Calculated properties

1. CsGdCr2O8 [P-3m1, trigonal]: r2SCAN shifted to the HSE06 gap static refractive index n(0) 1.87, high-frequency relative permittivity 3.51, index of refraction at 589 nm 1.94, birefringence Δn at long wavelengths 0.024, refractive-index anisotropy at 589 nm 0.019, V-number 17